GeBi2Te4 (R3m), R3m order with 30% unlike pairs / DFT (LDA) (remark: doubtful: it includes the strain energy of another functional's geometry) / E_form: -0.2 eV/atom; vs experiment: GeBi2Te4 (R-3m): formation enthalpy = -114 kJ/mol
Rh5Pt4 (I4/mmm) / MACE-MPA-0 (machine-learned potential) / E_form: 0.0 eV/atom
Zr3O (P6322) / RPA@r2SCAN / E_form: -1.5 eV/atom
BaNa4Y4 (I4/mmm) / PET-OMat-S (machine-learned potential) / E_form: 0.3 eV/atom